Task: estimate the r2SCAN result for the (100) surface of SrAg4Ge2 (Cmmm) (11.0 Å film).
Answer: WF 3.94 eV

Task: estimate the r2SCAN result for Mg2Sn5 (100) (#127) (10.4 Å thick layer).
Answer: WF 4.02 eV

Q: What does rVV10 give for a sheet of NbCoTe2 (Cmce) (2 layers)?
A: The WF is 4.57 eV.

Task: estimate the r2SCAN result for Sc2SeS (11-20) (#160) (7.3 Å thick layer).
Answer: WF 3.25 eV

Task: estimate the r2SCAN result for Au8Ag3Al2 (010) (#65) (22.4 Å thick layer).
Answer: WF 4.32 eV

Q: What does r²SCAN+rVV10 give for Sc3Ni2Ga (110) (#123) (11.2 Å thick layer)?
A: The WF is 3.73 eV.

Q: What does HSE06 give for La2RuCo3 (10-10) (#194) (13.3 Å thick layer) (remark: doubtful)?
A: The WF is 2.31 eV.

Task: estimate the r2SCAN result for a (101) film of Th2Ge (about 12 Å thick, with Sn for the outermost Ge).
Answer: WF 3.37 eV